Calculated properties

Compound	System	Functional	Average effective coordination number of Sc	Mean bond distance of Sc to its bonded neighbours [Å]	Average effective coordination number of Hf	Mean bond distance of Hf to its bonded neighbours [Å]	Average effective coordination number of Zr	Mean bond distance of Zr to its bonded neighbours [Å]
antipolar Pbca phase of Hf₀.₅Zr₀.₅O₂ with Sc substituted on 12.5% of the cation sites and 3.12% of the O sites vacant for charge compensation	clamped to the polar phase's (111) plane at 0% biaxial strain, in its own lowest orientation, one quasi-random Hf14Zr14Sc4O62 cell	r2SCAN+rVV10	6.4	2.138	6.7	2.126	6.6	2.141